crystal; case; functional; remark; d(Si–Ge) in the product (shorter of the two new bonds) [Å]; length of the longer of the two newly formed Si–Ge bonds in the product [Å]
clean Ge(001)-(2×1) apart from the reaction site; "reaction Si2H5* → SiH2* + SiH3* (decomposition of an adsorbed fragment; the group's SiH3 moves to a surface Ge atom that is three or more bonds from its site, and its Si atom bonds to a surface Ge atom that is two bonds from its site) at the two atoms of one dimer (Ge-Si2H5 and Ge-H), slab model with a 2.56 nm² lateral cell"; r2SCAN+rVV10; "a state with two lone dangling bonds may have a lower, spin-polarized form; other bonds change too; the reference surface relaxed to a lower form"; 2.38; 2.45